Simulation summary

- Si0.5Ge0.5(100)-(2×1) slab with every dimer atom bonded to a single Cl, etch step (*GeCl)(*Si)2SiCl + Cl(g) → (*Si)2SiCl2 + *GeCl• (Cl• breaking the Si-Ge dimer bond, from the Si side), site Si initially bonded to Cl (2.05 Å), Si (2.35 Å), Si (2.36 Å) and Ge (2.47 Å), 1.22 nm² cell: r²SCAN+rVV10 (remark: one random arrangement of the alloy) length of the newly formed Si-Cl bond in the product 2.07 Å